{"formula": "Y₅AgSe₈", "sg": "I4̄, tetragonal", "xc": "HSE12s", "calculated E_gap [eV]": 2.35}
{"formula": "Ta₄ReWMnV", "sg": "Pmm2, orthorhombic", "xc": "DFT (PBEsol)", "calculated E_gap [eV]": 0.00}
{"formula": "RhCo₆Pt", "sg": "P6̄m2, hexagonal", "xc": "PBEsol+SOC", "density of states within about 0.2 eV of the Fermi energy [states/eV per atom]": 0.829, "largest local spin magnetic moment μ_spin [μB]": 1.720, "magnitude of the largest atomic orbital magnetic moment [μB]": 0.080}
{"formula": "Ba₂CuSi₂O₇", "sg": "P4̄2₁m, tetragonal", "case": "at 2 GPa", "xc": "AK13", "net spin moment [μB/atom]": 0.08}
{"formula": "RuPtAl₂", "sg": "P4/mmm, tetragonal", "xc": "LAK", "formation energy [eV/atom]": -1.03}
{"formula": "MoRu₂B₄", "sg": "Immm, orthorhombic", "xc": "DFT (PBEsol)", "atomic volume [Å^3/atom]": 9.1}
{"formula": "Cd2SiTe4", "sg": "I-42m", "xc": "AM05", "formation energy [eV/atom]": -0.20}
{"formula": "t-HfO₂", "case": "-1.6% uniaxial strain parallel to [110]", "xc": "AK13", "remark": "doubtful", "hole effective mass (harmonic mean over directions) [m_0]": 1.365}